We ran LDA on AlRh2V3O12 (Cmcm) and found that its D_calc is 4.75 g/cm3.

We ran r2SCAN on Er3Pt2 (C2/m) and found that its D_calc is 12.55 g/cm3, its energy relative to the most stable decomposition products is 37 meV/atom and its density of states at the Fermi level is 0.62 per eV per atom.

We ran optB86b-vdW on antiperovskite La₃InO and found that its D_calc is 7.10 g/cm3, its energy relative to the most stable decomposition products is -64 meV/atom and its density of states at the Fermi level is 0.57 per eV per atom.

When CdBeF₄ (#141) is calculated with r2SCAN, the D_calc is 4.64 g/cm3, the energy relative to the most stable decomposition products is -3 meV/atom and the cohesive energy is 4.37 eV/atom.

We ran r2SCAN on Cu₂ScGeS₄ (#8) and found that its D_calc is 4.27 g/cm3, its energy relative to the most stable decomposition products is 86 meV/atom and its density of states at the Fermi level is 0.33 per eV per atom.

When Lu₂Co₂I (#187) is calculated with r2SCAN, the D_calc is 8.83 g/cm3, the energy relative to the most stable decomposition products is 30 meV/atom, the cohesive energy is 4.42 eV/atom and the density of states at the Fermi level is 0.32 per eV per atom.

When PtTl (#191) is calculated with r2SCAN, the D_calc is 15.17 g/cm3, the energy relative to the most stable decomposition products is 23 meV/atom, the cohesive energy is 4.05 eV/atom and the density of states at the Fermi level is 0.27 per eV per atom.

When Pt₂BeZn (#225) is calculated with PBE, the D_calc is 14.60 g/cm3, the energy relative to the most stable decomposition products is 121 meV/atom, the cohesive energy is 4.51 eV/atom and the density of states at the Fermi level is 0.55 per eV per atom.

When Cs₂Li₅Pt₁₀ (#38) is calculated with r2SCAN, the D_calc is 11.42 g/cm3, the energy relative to the most stable decomposition products is -12 meV/atom, the cohesive energy is 4.41 eV/atom and the density of states at the Fermi level is 0.25 per eV per atom.

We ran PBE on NiCuAl2 (Fm-3m) and found that its D_calc is 5.79 g/cm3, its energy relative to the most stable decomposition products is 27 meV/atom, its cohesive energy is 4.22 eV/atom and its density of states at the Fermi level is 0.23 per eV per atom.

When CaRe4Al8 (I4/mmm) is calculated with r2SCAN, the D_calc is 7.84 g/cm3, the energy relative to the most stable decomposition products is 40 meV/atom, the cohesive energy is 5.02 eV/atom and the density of states at the Fermi level is 0.42 per eV per atom.

When Ag₂Si₂O₅ (#37) is calculated with r2SCAN, the D_calc is 4.48 g/cm3, the energy relative to the most stable decomposition products is 68 meV/atom and the cohesive energy is 5.25 eV/atom.

When Mo₅As₄ (#87) is calculated with r2SCAN, the D_calc is 8.49 g/cm3, the energy relative to the most stable decomposition products is -74 meV/atom, the cohesive energy is 4.72 eV/atom and the density of states at the Fermi level is 0.41 per eV per atom.

We ran r2SCAN on Li₂RhIr (#164) and found that its D_calc is 9.73 g/cm3, its energy relative to the most stable decomposition products is 37 meV/atom, its cohesive energy is 4.15 eV/atom and its density of states at the Fermi level is 0.52 per eV per atom.

We ran r2SCAN on SrScB₃O₇ (#67) and found that its D_calc is 4.00 g/cm3, its energy relative to the most stable decomposition products is 30 meV/atom and its cohesive energy is 6.73 eV/atom.

When BaYSnS (Cmcm) is calculated with r2SCAN, the D_calc is 5.23 g/cm3, the energy relative to the most stable decomposition products is 36 meV/atom, the cohesive energy is 4.71 eV/atom and the density of states at the Fermi level is 0.38 per eV per atom.

When T′-La2PdO4 (I4/mmm) is calculated with r2SCAN, the D_calc is 7.16 g/cm3, the energy relative to the most stable decomposition products is 43 meV/atom, the cohesive energy is 6.15 eV/atom and the density of states at the Fermi level is 0.39 per eV per atom. Measurements on La2PdO4 (I4/mmm) find a density of 7.177 g/cm³ (powder, X-ray).

When LiYO₂ (#62) is calculated with r2SCAN, the D_calc is 4.28 g/cm3, the energy relative to the most stable decomposition products is -12 meV/atom and the cohesive energy is 6.01 eV/atom. As measured, LiYO2 (phase not stated) has a density of 4.12 g/cm³.

We ran r2SCAN on Tb5Ni2In (Cmmm) and found that its D_calc is 8.40 g/cm3, its energy relative to the most stable decomposition products is 79 meV/atom and its density of states at the Fermi level is 0.81 per eV per atom.

We ran r2SCAN+rVV10 on Ag₉GaTeS₅ (#198) and found that its D_calc is 6.92 g/cm3, its energy relative to the most stable decomposition products is -1 meV/atom and its cohesive energy is 3.33 eV/atom.

We ran r2SCAN+rVV10 on Mg₂InNbO₆ (#146) and found that its D_calc is 5.26 g/cm3 and its cohesive energy is 5.75 eV/atom.

When Lu₂Co₃Si₅ (#128) is calculated with PBEsol, the D_calc is 8.10 g/cm3 and the density of states at the Fermi level is 0.43 per eV per atom.

We ran r2SCAN+rVV10 on Ba₂YInTe₅ (#36) and found that its D_calc is 5.66 g/cm3, its energy relative to the most stable decomposition products is -10 meV/atom and its cohesive energy is 4.22 eV/atom.

We ran r2SCAN on Hf3PtGa5 (P-62m) and found that its D_calc is 11.72 g/cm3, its energy relative to the most stable decomposition products is 73 meV/atom, its cohesive energy is 4.94 eV/atom and its density of states at the Fermi level is 0.58 per eV per atom.